Simulation summary

[PET-OMat-S (machine-learned potential)] orthorhombic CoAgSiGe (space group Pmc21): cell volume per atom = 15 Å^3/atom
[PBE+D3(BJ)] trigonal zirconium tin selenide ZrSn3Se8 (space group P-3m1), two-dimensional (2D) nanosheet, 1-layer slab: computed smallest direct gap = 0.233 eV
[PBE+D2] B27 titanium monosilicide, (001) surface, film 5.0 angstroms in thickness: density of states within about 0.2 eV of the Fermi energy = 1.248 states/eV per atom
[PBE+D3(BJ)] trigonal ordered GaSe0.75S0.25 (space group P3m1): unit-cell parameter a = 3.731 Å, lattice constant c = 15.71 Å
[r2SCAN] V2MoO8, Sn substituting for V (site 2 of 2) in a sheet, 1 in 6 (remark: doubtful): electron affinity = 7.1 eV
[rev-vdW-DF2] orthorhombic ordered Ta0.5Nb0.5N (space group Imm2), (100) surface, film 8.9 angstroms in thickness: density of states within about 0.2 eV of the Fermi energy = 0.535 states/eV per atom
[PBEsol] MoB4 (space group Immm), (110) surface, 7.6 Å film: workfunction = 5.1 eV
[MACE-MPA-0 (machine-learned potential)] silicon-II, substitutional gallium impurity (Ga_Si), 1 out of 32: substitution energy = 0.2 eV